Calculated properties

Crystal  System  Method  Remark  Energy of the final state relative to the neutral passivated site alone and H2 in the gas [eV]
near-interface N dangling bond back-bonded to two Si for Si3N4 on polar Al0.25Ga0.75N faces  2.4 Å into the amorphous Si3N4 from interface 2, the N face, (000-1), of Al0.25Ga0.75N against Si3N4, total charge 0, reaction: N-H + H′2 → N-H′ + HH′  DFT (r2SCAN)  one path at one site in one model; an end point may not be fully relaxed; the path dips below its end; not checked against measurements  0.35
Ge DB backed by three Ge atoms near the Ge(001)/HfO2 interface  0.7 Å into the Ge from interface 2, the lower (001) face of Ge against HfO2, total charge 0, reaction: Ge-H + H′2 → Ge-H′ + HH′  r2SCAN+rVV10  one path at one site in one model; an end point may not be fully relaxed; not checked against measurements  -0.08